According to PBE, a neutral oxygen vacancy (site 1 of 7) in Mg₃Zn₄O₇ (space group R3m, no. 160) (42-atom supercell, referenced to the pure elements) has a formation enthalpy of 4.24 eV.
At the PBEsol+D3 level, a neutral indium vacancy (site 1 of 2) in InAl₂N₃ (space group Cm, no. 8) (supercell size: 36 atoms) shows a total spin moment per cell of 3 μ_B and a maximum site-projected spin moment of 0.662 μ_B.
According to Stillinger-Weber (force field), Zn4Te3Se (space group P-43m) has a bulk modulus K of 64 GPa.
At the vdW-DF-cx level, bismuth substituting for silicon (site 2 of 2) in lanthanum disilicate (space group P2₁/m, no. 11) (25% Bi substitution) shows a calculated largest Eg near the Fermi energy of 2.553 eV and a calculated occupied-unoccupied gap of 0.210 eV.
At the RPBE level, the (11-20) surface of RhCo (space group P-6m2) (6.6 Å film) (remark: doubtful: it includes the strain energy of another functional's geometry) shows a surface energy σ of 2.29 J m-2.
At the PBEsol level, gallium substituting for aluminum (site 4 of 5) in InAl₅N₆ (space group Cm, no. 8) (substitution level 1/10) shows a substitution energy E_sub of 1.70 eV.
At the PBE level, the (110) surface of TiS2 (space group I-42d) (9.5 Å film) shows an E_vac − E_CBM of 5.23 eV.
At the HSE06 level, a (112̄0)-oriented bismuth antimonide surface (space group R3m, no. 160) (film thickness 8.9 Å) shows an E_vac − E_CBM of 4.20 eV.
According to HSEsol, Ag substituting for Cd in zinc-blende CdSe (space group F-43m) (1 in 16) has a calculated occupied-unoccupied gap of 0.000 eV and a maximum site-projected spin moment of 0.097 μ_B.
At the TASK level, oxygen substituting for fluorine (1-fold site) in thallium tetrafluoroaluminate (space group P4/mmm, no. 123) (12.5% O substitution) shows a total spin moment per cell of 1 μ_B and a maximum site-projected spin moment of 0.510 μ_B.
At the r2SCAN level, gallium substituting for silicon in zinc silicon nitride (space group R3m, no. 160) (1 in every 7, with -1.6% equibiaxial strain parallel to (0001) in the ordered crystal's frame) shows a calculated largest Eg near the Fermi energy of 1.262 eV and a calculated occupied-unoccupied gap of 0.000 eV.
At the PET-MAD-S 1.6 (machine-learned potential) level, W₂MoSi₅Ge (space group P1, no. 1) shows a bulk modulus K of 193 GPa.